With r²SCAN, we obtain for Sc substituting for W in WAlO4 (C2/m) (1 in 6) (remark: doubtful: it includes the strain energy of another functional's geometry) a substitution energy E_sub of -2.80 eV.
Calculations on S substituting for P (next to 4 Al) in In2Al3P2As3 (No. 8) (1 in 6) with LAK (remark: doubtful: it includes the strain energy of another functional's geometry) yield a substitution energy E_sub of 0.75 eV.
With HSE, we obtain for Cs substituting for Ba in Ba2SrAu (No. 123) (1 in 16) a substitution energy E_sub of 0.87 eV.
With LDA, we obtain for P substituting for C in LaCO (No. 12) (1 in 8) (remark: doubtful: it includes the strain energy of another functional's geometry) a substitution energy E_sub of 1.00 eV.
With r2SCAN+D3(BJ), we obtain for Hg substituting for Zn in ZnSnAsSb (Cc) (1 in 8) a substitution energy E_sub of 0.73 eV.
Calculations on Ge substituting for S in 2H-NbS2 (1 in 16) with LDA (remark: doubtful: it includes the strain energy of another functional's geometry) yield a substitution energy E_sub of 1.87 eV.
With vdW-DF2, we obtain for a substitutional Bi atom in Pt (1 in 27) (remark: doubtful) a substitution energy E_sub of 0.36 eV.
Calculations on P substituting for S (next to 2 Cr and 1 Sb) in CrSbS3 (No. 62) (1 in 24) with r2SCAN+rVV10 (remark: doubtful: it includes the strain energy of another functional's geometry) yield a substitution energy E_sub of 2.04 eV.
Calculations on Te substituting for Li in trigonal LiNbO3 (1 in 8) with TM (remark: doubtful: it includes the strain energy of another functional's geometry) yield a substitution energy E_sub of 7.87 eV.
Calculations on Ag substituting for In (next to 4 Au, 3 Sb and 3 Sn) in Au4In3SnSb4 (Cm) (1 in 9) with GGA-PBEsol yield a substitution energy E_sub of 0.16 eV.
Calculations on C substituting for S in rock-salt ScS (1 in 16) with r²SCAN yield a substitution energy E_sub of 1.84 eV.
With MS1, we obtain for Si substituting for Sn in ilmenite CdSnO3 (R-3) (1 in 8) (remark: doubtful: it includes the strain energy of another functional's geometry) a substitution energy E_sub of -2.19 eV.